Task: estimate the DFT (r2SCAN) result for HgINO3 [Pnma, orthorhombic].
Answer: electron effective mass m* 0.63 m_0

Task: estimate the DFT-PBEsol result for AgAuIn5Ni5 [Cm, monoclinic].
Answer: electronic density of states near the Fermi level (within about 0.4 eV) 0.499 states/eV per atom

Task: estimate the hybrid DFT (HSE06) result for the (10-10) surface of caesium bromide (CsBr) [P6_3/mmc, hexagonal] (slab thickness = 12.9 Å).
Answer: electron affinity (EA) 0.69 eV

Q: What does r2SCAN+SOC give for the neutral H_{i} defect in CaIrSn3 [I4mm, tetragonal] (25 atoms/cell)?
A: The electronic density of states near the Fermi level (within about 0.4 eV) is 0.341 states/eV per atom.